bare (111)-oriented gold surface, surface Au atom (bonded to 9 Au, and to Mo of the adsorbate; level with the adsorbate-free surface's top heavy atom; one of 2 alike) beside the adsorbed product of the step MoO2Cl2 → MoO2Cl* + Cl*, coverage 0.86 per nm² by RPBE ΔSCF on r2SCAN+rVV10 geometries (remark: its lab check passed, but had no case like this; the real surface's full reconstruction is left out; the product may have lower forms) → Au 4f7/2 BE (vs. E_F, one-point calibration to experiment) 83.71 eV, binding energy offset of the gold 4f7/2 photoemission peak from the substrate's own peak -0.23 eV